Simulation summary

Task: estimate the rev-vdW-DF2 result for NH2NH(ads) on F-precovered Ru(0001) with an F areal density of 11.8 × 10^14 cm⁻² (surface cell area 1.02 nm²).
Answer: shortest N-Ru distance (adsorbate N, surface Ru) 2.09 Å, N–H bond length in the adsorbate 1.04 Å and N–N bond length in the adsorbate 1.43 Å